Computed values

| Formula | Space group | Method | Result |
|---|---|---|---|
| MoRu | R$\bar{3}$m | DFT (PBEsol) | ρ 11.40 g/cm³; mean distance to the closest neighbouring atom 2.725 angstrom; a 2.730 angstrom; lattice parameter c 13.34 angstrom; shortest interatomic distance involving Ru 2.725 angstrom |
| K$_2$WAuF$_6$ | Fm$\bar{3}$m | DFT (PBEsol) | ρ 3.988 g/cm³; mean distance to the closest neighbouring atom 2.341 angstrom; a 9.845 angstrom; average of the 6 shortest interatomic distances from the Au site 3.016 angstrom |